## intermetallic Ru₂PtCuAl₂ [C2]
PET-OMat-S (machine-learned potential) results
B0: 192 GPa

## intermetallic Mg₃YCu₄ [P4/mmm]
PET-OMAD-S (machine-learned potential) results
B0: 71 GPa

## Nb₄AsP₃ [Cm]
PET-OMat-S (machine-learned potential) results
B0: 178 GPa

## HgPb₄TeSe₄ [I4/m]
PET-OMAD-S (machine-learned potential) results
B0: 48 GPa

## ZrHfCSe [P6₃mc]
PET-MAD-S 1.6 (machine-learned potential) results
B0: 151 GPa

## MgInAlO4 [R3m]
vdW-DF-cx results
B0: 155 GPa

## NbAl2Mn3 [P4/mmm]
PET-OMat-S (machine-learned potential) results
B0: 149 GPa

## HgAu₂SiTe₄ [I-42m]
DFT-PBEsol results
B0: 55 GPa

## intermetallic TiLi₂ [P6/mmm]
BEEF-vdW results
B0: 37 GPa

## zinc-blende aluminium antimonide
AFQMC results
B0: 62 GPa
measured: bulk modulus = 58 GPa (zincblende)

## NiAg3 [Pmmm]
EAM (force field) results
remark: doubtful: it relaxed to a cell whose proportions differ from the given one's by over 8%
B0: 116 GPa

## NbPt2SSe5 [P3m1]
rVV10 results
B0: 46 GPa

## SiGe₃S₄Se₄ [P1]
PET-OMAD-S+D3(BJ) (machine-learned potential) results
B0: 22 GPa

## intermetallic La₅Ag [P4/mmm]
PET-OMat-S (machine-learned potential) results
B0: 27 GPa

## SnGe₃Te₈ [P-4]
PET-MAD-S 1.6 (machine-learned potential) results
remark: doubtful: it relaxed to a cell whose proportions differ from the given one's by over 8%
B0: 15 GPa

## Zn₄MgTe₄S [I-4]
PET-MAD-S 1.6 (machine-learned potential) results
B0: 48 GPa

## copper indium gallium oxide Cu₂InGaO₄ [P2/m]
DFT-r2SCAN results
B0: 155 GPa

## WTiSi₂C₄ [P3m1]
PET-OMAD-S (machine-learned potential) results
B0: 205 GPa

## aluminum indium gallium nitride AlIn₆GaN₈ [P3m1]
PET-OMAD-S (machine-learned potential) results
B0: 140 GPa

## Ga4AlSb5 [I-4]
DFT-PBEsol results
B0: 52 GPa

## intermetallic CaLiZrIn [F-43m]
DFT-HSE06 results
B0: 52 GPa

## Sr₄P₂ClBr [P2/m]
GAM results
B0: 30 GPa

## AgYSeS [Cm]
DFT-PBEsol results
B0: 53 GPa

## cesium rubidium lithium sulfide CsRbLi₂S₂ [P4mm]
DFT-PBEsol results
B0: 24 GPa